DFT (r2SCAN) predicts that an In atom (neighbours O at 2.12, 2.15, 2.16 and 2.25 Å; H at 1.86 Å; nearest metal Zn at 2.97 Å; 1.86 Å from the defect) at an O vacancy holding one H (charge +1; as H on metal; the missing O was bonded to 2 In and 1 Zn; nearest metals In at 2.0 Å, In at 2.1 Å, Zn at 2.2 Å, Zn at 3.1 Å and Ga at 3.2 Å) in low-density non-crystalline InGaZnO$_4$ (mass density 5.24 g/cm³) (remark: such values missed their lab check, which had only other elements; a learned potential made the glass) has a quadrupole coupling C_Q of ¹¹⁵In of 222 MHz and a field-gradient asymmetry η of 0.21.
LAK on r2SCAN geometries predicts that an In atom (bonded to 5 O; 3.00 Å from the defect) at interstitial H (charge -1; as a hydroxyl; nearest metals In at 2.9 Å, In at 2.9 Å, In at 2.9 Å, In at 3.0 Å and In at 3.0 Å) in In$_2$O$_3$ in the amorphous state (remark: such values missed their lab check, which had only other elements; a learned potential made the glass; it may ionize in a larger cell; metals trap two of the electrons, and in HSE06 such forms are almost never as stable as charge +1; includes a lasting rearrangement of the glass) has a quadrupole coupling C_Q of ¹¹⁵In of 201 MHz.
DFT (r2SCAN) predicts that an In atom (bonded to 6 O; 3.87 Å from the defect) at an O vacancy holding one H (charge -1; as H on metal; the missing O was bonded to 3 In and 1 Zn; nearest metals In at 1.7 Å, In at 2.0 Å, In at 2.3 Å, In at 3.5 Å and In at 3.9 Å) in amorphous 10:1:1 indium-gallium-zinc oxide (remark: such values missed their lab check, which had only other elements; a learned potential made the glass; it may ionize in a larger cell; metals trap two of the electrons, and in HSE06 such forms are almost never as stable as charge +1) has a quadrupole coupling C_Q of ¹¹⁵In of -231 MHz and a field-gradient asymmetry η of 0.18.
LAK on r2SCAN geometries predicts that an In atom (bonded to 5 O; 3.92 Å from the defect) at an O vacancy holding one H (charge +1; as H on metal; the missing O was bonded to 1 In and 2 Ga; nearest metals Ga at 1.7 Å, In at 2.2 Å, Ga at 2.4 Å, Ga at 2.7 Å and Ga at 3.5 Å) in non-crystalline In-Ga oxide of metal composition In:Ga = 3:1 (remark: such values missed their lab check, which had only other elements; a learned potential made the glass) has a quadrupole coupling C_Q of ¹¹⁵In of 254 MHz.
DFT (r2SCAN) gives an In atom (bonded to 5 O; 2.53 Å from the defect) at an O vacancy holding one H (charge -1; as H on metal; the missing O was bonded to 3 In and 1 Zn; nearest metals Zn at 1.8 Å, In at 1.8 Å, In at 2.2 Å, Zn at 2.9 Å and In at 3.2 Å) in amorphous In-Zn oxide (In:Zn = 2:1) (remark: such values missed their lab check, which had only other elements; a learned potential made the glass; it may ionize in a larger cell; metals trap two of the electrons, and in HSE06 such forms are almost never as stable as charge +1; the sign means little, as η is near 1) a quadrupole coupling C_Q of ¹¹⁵In of 69 MHz and a field-gradient asymmetry η of 0.94.
DFT (r2SCAN) predicts that an In atom (bonded to 5 O at 2.02 to 2.48 Å) in amorphous 3:1:1 indium-gallium-zinc oxide (defect-free quenched configuration #4) (remark: such values missed their lab check, which had only other elements; a learned potential made the glass) has a quadrupole coupling C_Q of ¹¹⁵In of -261 MHz and a field-gradient asymmetry η of 0.18.
LAK on r2SCAN geometries predicts that an In atom (bonded to 6 O at 2.13 to 2.28 Å) in amorphous In-Ga-Zn oxide (In:Ga:Zn = 4:2:3) (defect-free, quenched sample 4) (remark: such values missed their lab check, which had only other elements; a learned potential made the glass) has a quadrupole coupling C_Q of ¹¹⁵In of -129 MHz.
LAK on r2SCAN geometries predicts that an In atom (with a share of the trapped electrons; neighbours O at 2.12, 2.20, 2.27, 2.31 and 2.48 Å; nearest metal In at 2.91 Å; 4.33 Å from the defect) at interstitial H (charge -1; as a hydroxyl; nearest metals Zn at 2.1 Å, Zn at 2.3 Å, Ga at 2.3 Å, In at 2.7 Å and In at 3.0 Å) in amorphous 2:1:1 indium-gallium-zinc oxide (remark: such values missed their lab check, which had only other elements; a learned potential made the glass; it may ionize in a larger cell; metals trap two of the electrons, and in HSE06 such forms are almost never as stable as charge +1) has a quadrupole coupling C_Q of ¹¹⁵In of -211 MHz and a field-gradient asymmetry η of 0.27.
DFT (r2SCAN) predicts that an In atom (bonded to 5 O; 2.98 Å from the defect) at interstitial H (charge +1; as a hydroxyl; nearest metals Zn at 2.4 Å, In at 2.5 Å, In at 2.7 Å, Ga at 3.0 Å and In at 3.0 Å) in amorphous In-Ga-Zn oxide (In:Ga:Zn = 3:1:2) (remark: such values missed their lab check, which had only other elements; a learned potential made the glass) has a quadrupole coupling C_Q of ¹¹⁵In of -187 MHz and a field-gradient asymmetry η of 0.40.
HSE06 on r2SCAN geometries gives an In atom (bonded to 6 O; 3.53 Å from the defect) (the lower in coupling of 2 such) at interstitial H (charge -1; as H on metal; nearest metals Ga at 1.6 Å, In at 1.8 Å, Ga at 3.3 Å, In at 3.3 Å and In at 3.5 Å) in non-crystalline In-Ga oxide of metal composition In:Ga = 1:1 (remark: such values missed their lab check, which had only other elements; a learned potential made the glass; usually not the lowest form at this charge; includes a lasting rearrangement of the glass) a quadrupole coupling C_Q of ¹¹⁵In of -333 MHz.
LAK on r2SCAN geometries gives an In atom (bonded to 5 O and 1 H; to 6 O without the defect; 2.31 Å from the defect) at an O vacancy holding one H (charge -1; as H on metal; the missing O was bonded to 2 In, 1 Ga and 1 Zn; nearest metals Zn at 1.9 Å, In at 2.0 Å, In at 2.5 Å, Ga at 2.6 Å and Zn at 3.2 Å) in amorphous In-Ga-Zn oxide (In:Ga:Zn = 2:1:2) (remark: such values missed their lab check, which had only other elements; a learned potential made the glass; metals trap two of the electrons, and in HSE06 such forms are almost never as stable as charge +1) a quadrupole coupling C_Q of ¹¹⁵In of 197 MHz.
DFT (r2SCAN) predicts that an In atom (bonded to 6 O; to 5 O without the defect; 3.36 Å from the defect) at an O vacancy holding two H (charge 0; as two H on metals; the missing O was bonded to 3 In and 1 Ga; nearest metals Ga at 1.9 Å, In at 2.3 Å, In at 2.3 Å, In at 2.4 Å and In at 3.5 Å) in amorphous 5:1:3 indium-gallium-zinc oxide (remark: such values missed their lab check, which had only other elements; a learned potential made the glass; the sign means little, as η is near 1) has a quadrupole coupling C_Q of ¹¹⁵In of 255 MHz and a field-gradient asymmetry η of 0.94.